First-principles data

| formula | space group | system | theory | remark | calculated bandgap energy [eV] |
|---|---|---|---|---|---|
| TaNbTe2Se2 | - | sheet | GGA-PBEsol | - | 0.0 |
| Li2Ca2AsSb | P4mm, #99 | - | HSE06@PBE | - | 1.4 |
| K3InCl6 | Fm-3m, #225 | - | LAK | - | 4.6 |
| Li3Cu5O4 | C2, #5 | with the lattice vectors of In3Cu5O4 | r2SCAN meta-GGA | doubtful: a control may not isolate what it is meant to, or may not be quite as described | 1.6 |